| Formula | Symmetry | Functional | Remark | Harmonic average of the effective mass of holes over crystal directions [m_e] |
|---|---|---|---|---|
| H4PF | P63mc | GGA-PBE | doubtful | 5.550 |
| Li6S2HCl | C2 | PBE+D4 | doubtful | 1.775 |
| Mg6S4SeTe | P3m1 | AM05 | - | 0.459 |
| Cs2Mg3N2S | P6/mmm | LDA | doubtful: the gap is so narrow that the bands may be inverted | 0.329 |